{"formula": "tetragonal La2NiPd", "sg": "P4/mmm", "xc": "PBEsol", "remark": "doubtful", "mean Fermi speed [10⁵ m/s]": 3.934}
{"formula": "tetragonal MgLaY", "sg": "I4mm", "xc": "PBEsol", "compression modulus [GPa]": 37}
{"formula": "Na2PtF6", "sg": "Fm-3m", "xc": "HSE06", "volume per atom [Å³/atom]": 14.1}
{"formula": "rhombohedral Ba2SeTe", "sg": "R-3m", "case": "same cell size and shape as Pb2SeTe", "xc": "PBEsol", "mean NN distance [Å]": 3.101, "average distance from the Ba site to its 6 nearest neighbors [Å]": 3.136}
{"formula": "tetragonal Zr3GeO8", "sg": "I-42m", "case": "shear strain of +2.25% between the [001] and [110] directions", "xc": "PBEsol", "energy relative to the unstrained structure [meV/atom]": 0.534, "shear stress component [GPa]": 0.709}
{"formula": "cubic BaHfIrAl", "sg": "F-43m", "xc": "PET-MAD-S 1.6 (machine-learned potential)", "ΔHf [eV per atom]": 0.09}
{"formula": "hexagonal Hf2TiS3", "sg": "P-62c", "xc": "HSE06", "compression modulus [GPa]": 158}
{"formula": "orthorhombic Sr2IrRhN2", "sg": "Pmmm", "xc": "r²SCAN", "volume per atom [Å³/atom]": 18.5}
{"formula": "tetragonal Ba2CdSe2F2", "sg": "P-4m2", "xc": "PET-MAD-S 1.6 (machine-learned potential)", "compression modulus [GPa]": 46}
{"formula": "tetragonal HfTiGa2", "sg": "P4/mmm", "xc": "r2SCAN+rVV10", "ΔHf [eV per atom]": -0.50}
{"formula": "trigonal Mn2PtNi9", "sg": "P-3m1", "xc": "PBEsol+DMFT", "largest lasting magnetic moment of any d shell in the paramagnetic regime [Bohr magnetons]": 3.635, "largest instantaneous d-shell magnetic moment [Bohr magnetons]": 3.773}
{"formula": "rhombohedral Sn6SiGe3", "sg": "R3m", "xc": "r²SCAN", "crystal density [g/cm3]": 5.343, "mean NN distance [Å]": 2.619, "a [Å]": 4.389, "lattice parameter c [Å]": 53.54, "average distance between Ge and its 4 nearest neighbours [Å]": 2.647, "average distance between Si and its 4 nearest neighbours [Å]": 2.594}